Within r2SCAN shifted to the HSE06 gap, GaNd<sub>3</sub>NiSe<sub>7</sub> [P6<sub>3</sub>] (remark: 4f levels left out) is found to have a calculated onset above band gap of 0.12 eV, an onset of direct absorption at 10 per μm of 2.48 eV, a direct absorption at 589 nm of 0.00 per μm and an efficiency of an ideal solar cell 0.5 μm thick by direct absorption of 13.8 %.
Mg2InSn2 [P4/mbm] was studied in r2SCAN meta-GGA, where its interband ε2 (0.5 eV) equals 114, its interband ε2 (0.75 eV) equals 54, its interband ε2 (1 eV) equals 34, its interband ε2 (1.25 eV) equals 37, its interband ε2 (1.5 eV) equals 51 and its interband ε2 (2 eV) equals 38.
Within HSE06 hybrid DFT, LiAc3Ti2O9 [P-3m1] is found to have a calculated least direct gap of 4.54 eV, a calculated band gap with spin-orbit coupling of 4.44 eV and a calculated least direct gap with spin-orbit coupling of 4.44 eV.
NSc<sub>4</sub>Si<sub>2</sub> [I4/mmm] was studied in r2SCAN meta-GGA, where its states at the Fermi level equals 0.73 per eV per atom.